Computed values

r²SCAN run on CrB-type YSi, species: N2 O2 finished: exothermicity of the N2 uptake reaction = 4.63 eV per molecule, gravimetric N2 uptake in the first step = 4.8 %, exothermicity of the O2 uptake reaction = 10.78 eV per molecule, gravimetric O2 uptake in the first step = 8.2 %
r²SCAN run on tetragonal LaMgGeSi [#141], species: N2 finished: exothermicity of the N2 uptake reaction = 4.68 eV per molecule, gravimetric N2 uptake in the first step = 3.8 %